Simulation summary

| formula | symmetry | case | functional | result |
|---|---|---|---|---|
| CsPrMgCd₂S₅ | P3m1 | carriers: electrons | PBEsol, with HSE06's band energies | electron mobility μ_e along the most favorable axis, from full electron–phonon matrix elements 140 cm² V⁻¹ s⁻¹; in-plane (basal) mobility of electrons in a uniaxial crystal 140 cm² V⁻¹ s⁻¹; electron mobility along the c axis of a tetragonal, trigonal or hexagonal crystal 92 cm² V⁻¹ s⁻¹; electron weighted mobility μ_w (mobility × DOS mass^(3/2)) 18 cm² V⁻¹ s⁻¹; τ_m (electrons) 20 fs; absolute value of the Seebeck coefficient S at n = 10¹⁸ cm⁻³ (n-type, same model) 290 μV/K |
| MgSb | Pbca | carriers: electrons | PBEsol, with HSE06's band energies | electron mobility μ_e along the most favorable axis, from full electron–phonon matrix elements 170 cm² V⁻¹ s⁻¹; electron weighted mobility μ_w (mobility × DOS mass^(3/2)) 210 cm² V⁻¹ s⁻¹; τ_m (electrons) 26 fs; absolute value of the Seebeck coefficient S at n = 10¹⁸ cm⁻³ (n-type, same model) 490 μV/K; share of electron resistivity from LA and TA phonon scattering (nearest 5%) 5 %; conduction-band density-of-states mass from the HSE06 band structure 1.35 m_e |
| BSb | F-43m | carriers: electrons | PBEsol, with HSE06's band energies | electron mobility μ_e along the most favorable axis, from full electron–phonon matrix elements 450 cm² V⁻¹ s⁻¹; electron weighted mobility μ_w (mobility × DOS mass^(3/2)) 870 cm² V⁻¹ s⁻¹; τ_m (electrons) 85 fs; absolute value of the Seebeck coefficient S at n = 10¹⁸ cm⁻³ (n-type, same model) 470 μV/K; share of electron resistivity from LA and TA phonon scattering (nearest 5%) 90 %; conduction-band density-of-states mass from the HSE06 band structure 1.55 m_e |
| ZnGa₂GeAs₄ | I4̄2m | carriers: electrons | PBEsol, with HSE06's band energies | electron mobility μ_e along the most favorable axis, from full electron–phonon matrix elements 17000 cm² V⁻¹ s⁻¹; in-plane (basal) mobility of electrons in a uniaxial crystal 16000 cm² V⁻¹ s⁻¹; electron mobility along the c axis of a tetragonal, trigonal or hexagonal crystal 17000 cm² V⁻¹ s⁻¹; electron weighted mobility μ_w (mobility × DOS mass^(3/2)) 250 cm² V⁻¹ s⁻¹; τ_m (electrons) 630 fs; absolute value of the Seebeck coefficient S at n = 10¹⁸ cm⁻³ (n-type, same model) 130 μV/K |
| BaAg₂O₂ | I4₁/amd | carriers: electrons | PBEsol, with HSE06's band energies | electron mobility μ_e along the most favorable axis, from full electron–phonon matrix elements 27 cm² V⁻¹ s⁻¹; in-plane (basal) mobility of electrons in a uniaxial crystal 8 cm² V⁻¹ s⁻¹; mobility of electrons parallel to the crystallographic c axis 27 cm² V⁻¹ s⁻¹; electron weighted mobility μ_w (mobility × DOS mass^(3/2)) 21 cm² V⁻¹ s⁻¹; τ_m (electrons) 7 fs; absolute value of the Seebeck coefficient S at n = 10¹⁸ cm⁻³ (n-type, same model) 500 μV/K |
| CuAlS2 | Pna21 | carriers: electrons | PBEsol, with HSE06's band energies | electron mobility μ_e along the most favorable axis, from full electron–phonon matrix elements 680 cm² V⁻¹ s⁻¹; electron weighted mobility μ_w (mobility × DOS mass^(3/2)) 72 cm² V⁻¹ s⁻¹; τ_m (electrons) 87 fs; absolute value of the Seebeck coefficient S at n = 10¹⁸ cm⁻³ (n-type, same model) 260 μV/K; share of electron resistivity from LA and TA phonon scattering (nearest 5%) 5 %; conduction-band density-of-states mass from the HSE06 band structure 0.24 m_e |
| hexagonal gallium monotelluride | P6₃/mmc | carriers: electrons | PBEsol, with HSE06's band energies | electron mobility μ_e along the most favorable axis, from full electron–phonon matrix elements 300 cm² V⁻¹ s⁻¹; in-plane (basal) mobility of electrons in a uniaxial crystal 290 cm² V⁻¹ s⁻¹; electron mobility along the c axis of a tetragonal, trigonal or hexagonal crystal 300 cm² V⁻¹ s⁻¹; electron weighted mobility μ_w (mobility × DOS mass^(3/2)) 140 cm² V⁻¹ s⁻¹; τ_m (electrons) 47 fs; absolute value of the Seebeck coefficient S at n = 10¹⁸ cm⁻³ (n-type, same model) 380 μV/K |
| aluminium monotelluride (AlTe) | P3̄m1 | carriers: electrons | PBEsol, with HSE06's band energies | electron mobility μ_e along the most favorable axis, from full electron–phonon matrix elements 110 cm² V⁻¹ s⁻¹; in-plane (basal) mobility of electrons in a uniaxial crystal 60 cm² V⁻¹ s⁻¹; electron mobility along the c axis of a tetragonal, trigonal or hexagonal crystal 110 cm² V⁻¹ s⁻¹; electron weighted mobility μ_w (mobility × DOS mass^(3/2)) 100 cm² V⁻¹ s⁻¹; τ_m (electrons) 18 fs; absolute value of the Seebeck coefficient S at n = 10¹⁸ cm⁻³ (n-type, same model) 460 μV/K |
| LaBiO₃ | R3̄ | carriers: electrons | PBEsol, with HSE06's band energies | electron mobility μ_e along the most favorable axis, from full electron–phonon matrix elements 24 cm² V⁻¹ s⁻¹; in-plane (basal) mobility of electrons in a uniaxial crystal 24 cm² V⁻¹ s⁻¹; mobility of electrons parallel to the crystallographic c axis 22 cm² V⁻¹ s⁻¹; electron weighted mobility μ_w (mobility × DOS mass^(3/2)) 70 cm² V⁻¹ s⁻¹; τ_m (electrons) 11 fs; absolute value of the Seebeck coefficient S at n = 10¹⁸ cm⁻³ (n-type, same model) 540 μV/K |
| Na₂PdH₄ | I4/mmm | carriers: electrons | PBEsol, with HSE06's band energies | electron mobility μ_e along the most favorable axis, from full electron–phonon matrix elements 56 cm² V⁻¹ s⁻¹; in-plane (basal) mobility of electrons in a uniaxial crystal 36 cm² V⁻¹ s⁻¹; electron mobility along the c axis of a tetragonal, trigonal or hexagonal crystal 56 cm² V⁻¹ s⁻¹; electron weighted mobility μ_w (mobility × DOS mass^(3/2)) 20 cm² V⁻¹ s⁻¹; τ_m (electrons) 12 fs; absolute value of the Seebeck coefficient S at n = 10¹⁸ cm⁻³ (n-type, same model) 430 μV/K |
| spinel magnesium gallium oxide | Fd3̄m | carriers: electrons | PBEsol, with HSE06's band energies | electron mobility μ_e along the most favorable axis, from full electron–phonon matrix elements 340 cm² V⁻¹ s⁻¹; electron weighted mobility μ_w (mobility × DOS mass^(3/2)) 58 cm² V⁻¹ s⁻¹; τ_m (electrons) 61 fs; absolute value of the Seebeck coefficient S at n = 10¹⁸ cm⁻³ (n-type, same model) 290 μV/K; share of electron resistivity from LA and TA phonon scattering (nearest 5%) 0.00 %; conduction-band density-of-states mass from the HSE06 band structure 0.31 m_e |
| Al₃AsP₂ | I4̄m2 | carriers: electrons | PBEsol, with HSE06's band energies | electron mobility μ_e along the most favorable axis, from full electron–phonon matrix elements 660 cm² V⁻¹ s⁻¹; in-plane (basal) mobility of electrons in a uniaxial crystal 660 cm² V⁻¹ s⁻¹; electron weighted mobility μ_w (mobility × DOS mass^(3/2)) 310 cm² V⁻¹ s⁻¹; τ_m (electrons) 120 fs; absolute value of the Seebeck coefficient S at n = 10¹⁸ cm⁻³ (n-type, same model) 400 μV/K; conduction-band density-of-states mass from the HSE06 band structure 0.63 m_e |
| Zn₄SiO₆ | I4̄ | carriers: electrons | PBEsol, with HSE06's band energies | electron mobility μ_e along the most favorable axis, from full electron–phonon matrix elements 130 cm² V⁻¹ s⁻¹; in-plane (basal) mobility of electrons in a uniaxial crystal 120 cm² V⁻¹ s⁻¹; mobility of electrons parallel to the crystallographic c axis 130 cm² V⁻¹ s⁻¹; electron weighted mobility μ_w (mobility × DOS mass^(3/2)) 21 cm² V⁻¹ s⁻¹; τ_m (electrons) 22 fs; absolute value of the Seebeck coefficient S at n = 10¹⁸ cm⁻³ (n-type, same model) 300 μV/K |
| α-PbO2-type germanium(IV) oxide | Pbcn | carriers: electrons | PBEsol, with HSE06's band energies | electron mobility μ_e along the most favorable axis, from full electron–phonon matrix elements 580 cm² V⁻¹ s⁻¹; electron weighted mobility μ_w (mobility × DOS mass^(3/2)) 69 cm² V⁻¹ s⁻¹; τ_m (electrons) 79 fs; absolute value of the Seebeck coefficient S at n = 10¹⁸ cm⁻³ (n-type, same model) 270 μV/K; share of electron resistivity from LA and TA phonon scattering (nearest 5%) 5 %; conduction-band density-of-states mass from the HSE06 band structure 0.25 m_e |
| LiNbO3-type ZnSnO3 | R3c | carriers: electrons | PBEsol, with HSE06's band energies | electron mobility μ_e along the most favorable axis, from full electron–phonon matrix elements 260 cm² V⁻¹ s⁻¹; in-plane (basal) mobility of electrons in a uniaxial crystal 260 cm² V⁻¹ s⁻¹; mobility of electrons parallel to the crystallographic c axis 220 cm² V⁻¹ s⁻¹; electron weighted mobility μ_w (mobility × DOS mass^(3/2)) 29 cm² V⁻¹ s⁻¹; τ_m (electrons) 34 fs; absolute value of the Seebeck coefficient S at n = 10¹⁸ cm⁻³ (n-type, same model) 260 μV/K |